{"compound": "a Ge dangling bond (backed by two Ge and one Si) near the interface of SiO2 on relaxed Si0.25Ge0.75(001)", "system": "0.5 Å into the Si0.25Ge0.75 from interface 2, total charge 0, reaction: Ge• + HCl → Ge-Cl + H", "method": "LC-ωPBE", "remark": "one path at one site in one model; the released atom ends up bonded, not free; an end point may not be fully relaxed; not checked against measurements", "E_FS − E(DB⁰) − E(HCl, gas) [eV]": -0.15}
{"compound": "near-interface Si dangling bond (back bonds: 2 Si, 1 O) in Al₂O₃ on Si(001)", "system": "0.6 Å into the Si from interface 2, the lower (001) face of Si against Al2O3, total charge 0, reaction: Si• + HCl → Si-Cl + H", "method": "r²SCAN+rVV10", "remark": "one path at one site in one model; the released atom ends up bonded, not free; an end point may not be fully relaxed; the path dips below its end; not checked against measurements", "E_FS − E(DB⁰) − E(HCl, gas) [eV]": -0.84}